At the r²SCAN, against HSE06's band edges level, a Cl interstitial defect in tetragonal SrHfO$_3$ shows a donor transition level below the conduction band minimum of 3.92 eV, an acceptor level above the VBM of 1.84 eV and a deepest defect energy level (above the VBM or below the CBM, whichever is closer) of 1.84 eV.

According to r²SCAN, against HSE06's band edges, a Cl interstitial defect in Ca$_4$Ta$_2$O$_9$ (calcium tantalum oxide) in P-3c1, No. 165 has a donor transition level below the conduction band minimum of 4.13 eV, an acceptor level above the VBM of 2.12 eV and a deepest defect energy level (above the VBM or below the CBM, whichever is closer) of 2.12 eV.

According to r²SCAN, against HSE06's band edges, a substitutional Sb impurity at the Ge site in CdZnGe$_2$P$_4$ in I-4, No. 82 has a donor transition level below the conduction band minimum of 0.52 eV, an acceptor level above the VBM of 1.64 eV and a deepest defect energy level (above the VBM or below the CBM, whichever is closer) of 0.52 eV.

According to r²SCAN, against HSE06's band edges, a N interstitial defect in orthorhombic YF$_3$ has a donor transition level below the conduction band minimum of 7.01 eV, an acceptor level above the VBM of 5.41 eV and a deepest defect energy level (above the VBM or below the CBM, whichever is closer) of 4.85 eV.

At the r²SCAN, against HSE06's band edges level, a N interstitial defect in wurtzite ZnO in P6$_3$mc, No. 186 shows a donor transition level below the conduction band minimum of 0.60 eV and a deepest defect energy level (above the VBM or below the CBM, whichever is closer) of 0.60 eV.

According to r²SCAN+rVV10, against HSE06's band edges, a H interstitial defect in TbAs$_3$Te$_6$ in P2$_1$/m, No. 11 (remark: 4f levels left out) has a donor transition level below the conduction band minimum of 0.34 eV, an acceptor level above the VBM of 0.12 eV and a deepest defect energy level (above the VBM or below the CBM, whichever is closer) of 0.12 eV.

At the r²SCAN, against HSE06's band edges level, a Co interstitial defect in Ag$_2$CuPS$_4$ in I-4, No. 82 shows a donor transition level below the conduction band minimum of 1.19 eV, an acceptor level above the VBM of 1.93 eV and a deepest defect energy level (above the VBM or below the CBM, whichever is closer) of 1.15 eV.

According to a hydrogen-like model (on r²SCAN+rVV10's band mass), interstitial gallium in Ag2CuPTe4 in I-4, tetragonal (remark: a hydrogen-like estimate) has a donor transition level below the conduction band minimum of 0.02 eV and a deepest defect energy level (above the VBM or below the CBM, whichever is closer) of 0.02 eV.

At the r²SCAN, against HSE06's band edges level, interstitial Li in orthorhombic CaZrO3 in Pnma shows a donor transition level below the conduction band minimum of 0.16 eV and a deepest defect energy level (above the VBM or below the CBM, whichever is closer) of 0.16 eV.

According to r²SCAN, against HSE06's band edges, Si on V's site in beta-Zn2V2O7 in C2/m has a donor transition level below the conduction band minimum of 2.89 eV, a deepest defect energy level (above the VBM or below the CBM, whichever is closer) of 0.73 eV and an acceptor level above the VBM of 0.73 eV.

According to r²SCAN, against HSE06's band edges, a substitutional Th impurity at the Ta site in M'-YTaO$_4$ has a donor transition level below the conduction band minimum of 4.84 eV, an acceptor level above the VBM of 1.40 eV, a deepest defect energy level (above the VBM or below the CBM, whichever is closer) of 1.40 eV, a defect-related photoluminescence (PL) peak energy of 3.64 eV and a defect capture barrier E$_b$ (classical) of 5.21 eV.

According to r²SCAN, against HSE06's band edges, a H interstitial defect in NiAs-type BaO has a donor transition level below the conduction band minimum of 0.96 eV, an acceptor level above the VBM of 2.84 eV, a deepest defect energy level (above the VBM or below the CBM, whichever is closer) of 0.96 eV and a H⁺ interstitial formation energy at the top of the valence band (chemical potential from H$_2$ gas) of -1.32 eV.

According to r²SCAN, against HSE06's band edges, a N interstitial defect in ilmenite-type ZnTiO$_3$ in R-3, No. 148 has a donor transition level below the conduction band minimum of 2.75 eV, an acceptor level above the VBM of 2.41 eV and a deepest defect energy level (above the VBM or below the CBM, whichever is closer) of 2.36 eV.

At the r²SCAN, against HSE06's band edges level, As on Te's site in SrTe3O8 in P42/m shows a donor transition level below the conduction band minimum of 2.48 eV, an acceptor level above the VBM of 1.24 eV and a deepest defect energy level (above the VBM or below the CBM, whichever is closer) of 1.24 eV.

According to r²SCAN+rVV10, against HSE06's band edges, a Zn interstitial defect in AgGaTeSe in I2$_1$2$_1$2$_1$, No. 24 has a donor transition level below the conduction band minimum of 0.35 eV and a deepest defect energy level (above the VBM or below the CBM, whichever is closer) of 0.35 eV.

At the r²SCAN+rVV10, against HSE06's band edges level, a substitutional Pd impurity at the Al site in InAl$_3$Sb$_4$ (indium aluminum antimonide) in P-43m, No. 215 shows a donor transition level below the conduction band minimum of 1.17 eV, an acceptor level above the VBM of 0.67 eV and a deepest defect energy level (above the VBM or below the CBM, whichever is closer) of 0.67 eV.